r2SCAN predicts that MgCdSeS [No. 25] has an avg. distance from Se to its 6 NNs of 2.735 Å. r2SCAN gives BaCaSeS [No. 1] an avg. distance from Se to its 6 NNs of 3.123 Å. r2SCAN+D3(BJ) predicts that Bi4Te4SeS [No. 10] has an avg. distance from Se to its 6 NNs of 3.073 Å and an avg. distance from S to its 6 NNs of 3.028 Å.